Computed values

1. ordered Mg$_{0.4}$Zn$_{0.6}$S$_{0.6}$Se$_{0.4}$ (R3m): B3LYP computed bandgap 3.39 eV
2. Gd$_{2}$BaS$_{4}$ (Pnma): PBE+U ΔH$_{f}$ -2.41 eV/atom
3. Nb$_{5}$Zr (P2/m), -0.75% uniaxial strain along [010]: GGA-PBE atomic volume 18.8 A^3/atom
4. Mg$_{4}$PBr$_{5}$ (P-62m): r²SCAN (remark: without LO-TO splitting) top zone-centre optical mode 386 1/cm